Calculated properties

Q: What does DFT (r2SCAN) give for L12 PdCo3?
A: The net magnetic moment is 1.5 μB/atom.

Task: estimate the hybrid DFT (HSE06) result for a (010) slab of MoVAs4 in Cm, No. 8 (d_slab = 8.2 Å).
Answer: work function 4.7 eV